[ωB97X-D3(BJ)] gas-phase ligand exchange Pt(CH3)2(cod) + SiH3N(CH3)2 → Pt(N(CH3)2)(CH3)(cod) + SiH3CH3, cod: 1,5-cyclooctadiene: length of the newly formed Pt–N bond in the first product = 2.00 angstrom, first-product Mayer bond order for the newly created Pt–N bond = 0.74, Hirshfeld charge of Pt in the first product = 0.41 e, d(Si–C) of the new bond in the second product = 1.87 angstrom, Mayer bond order between the newly bonded Si and C atoms in the second product = 1.10, Hirshfeld charge on Si in the second product = 0.31 e